Calculated properties

With HSE06, we obtain for an O vacancy with added 2 Cl near the interface of amorphous SiO2 on amorphous InGaZnO4 (0.8 Å into the amorphous InGaZnO4 from interface 1) (remark: one site in one model; not checked against measurements) a binding energy (positive if bound) relative to 2 free Cl atoms (charge +1 before and after) of 4.22 eV.

With r2SCAN+rVV10//rev-vdW-DF2, we obtain for the loss of one H atom from adsorbed CH3C(CH)C(CH2)CH2 to the Ru(10-15) surface, leaving CH3C(C)C(CH2)CH2* and H* (remark: the same calculation in rev-vdW-DF2 missed its lab check) an activation barrier from the adsorbed reactant of 0.11 eV.

Calculations on tricarbonyl(cycloheptatriene)molybdenum adsorbed on a full inhibitor layer of (dimethylamino)trimethylsilane (bound by SiMe3(NMe2) → SiC5H14N* + ½ H2; 2.0 per nm²) on bare Mo(110) (1.54 nm² cell) with transition-state theory on optB88-vdW//r2SCAN+rVV10 (remark: not checked against measurements; it binds more strongly between the inhibitors; with estimated vibrations) yield a log10 of the rate constant of molecular desorption in s⁻¹ (150 °C) of 10.5, a log10 of the rate constant of molecular desorption in s⁻¹ (250 °C) of 11.9 and a log10 of the rate constant of molecular desorption in s⁻¹ (350 °C) of 12.9.

Calculations on CHC(C)O adsorbed on the Ir(211) surface with rev-vdW-DF2 (remark: this method missed its lab check) yield a formation energy (against CH4(g), H2O(g) and H2(g)) of 3.10 eV.

With LAK on r2SCAN geometries, we obtain for an O atom (bonded to 1 In and 2 Ga; 2.55 Å from the defect) at an O vacancy (charge 0; the missing O was bonded to 2 Ga and 2 Zn; nearest metals Ga at 1.2 Å, Zn at 1.8 Å, Zn at 1.9 Å, Ga at 2.6 Å and Ga at 2.9 Å) in reduced-density amorphous InGaZnO4 (ρ = 5.53 g cm⁻³) (remark: such values missed their lab check; a learned potential made the glass) a quadrupole coupling C_Q of ¹⁷O of 4.72 MHz.

Calculations on the gas-phase reaction Ge(NMe2)2(OH)2 → Ge(NMe2)2(OH) + OH with PBE0-D3(BJ) yield a Ge-O distance to the leaving ligand in the reactant of 1.778 Å, a total Wiberg-Mayer bond order to the leaving ligand of 0.76, a relaxed force constant of the bond that breaks of 364 N/m, a Bader charge on the leaving ligand in the reactant of -0.65 e and an electronic dissociation energy to unrelaxed fragments of 439 kJ/mol.

Calculations on the band of the skeletal bend at Mo bonded to three N and O (mixed with the skeletal bend at C bonded to three C and N; the lower in wavenumber of 2 such; 2 modes per cell) at the reacting site after the step O-H* + Mo(NtBu)2(NMe2)2 → O-Mo(NtBu)2(NMe2)* + HNMe2 on α-cristobalite SiO2(101) with a single-silanol density of 4.9 nm⁻² (slab model with a cell area of 1.6 nm²) with PBEsol (remark: not checked against measurements; the product may have lower forms; less sure, as it couples to atoms that were held) yield an infrared intensity (per cell, field normal to the surface) of 13 km/mol.

Calculations on the reaction MoOF4 → MoOF3* + F* at a full inhibitor layer of bis(dimethylamino)dimethylsilane (bound by SiMe2(NMe2)2 + H* → SiC4H12N* + C2H7N; 1.8 per nm²) on a-Al2O3 slab with 7.2 surface OH per nm² (1.11 nm² supercell, gas pressure 10 Pa) with transition-state theory on r2SCAN+rVV10 (remark: not checked against measurements; from a constrained structure, not a true saddle; one patch of a glass that a learned potential made; the slab has a lower form; the top may be a constrained point on the way into the layer; with estimated vibrations) yield a log10 of the prefactor of the reaction from the adsorbed state in s⁻¹ (400 °C) of 13.2 and a log10 of the rate constant of the reaction from the adsorbed state in s⁻¹ (400 °C) of 4.9.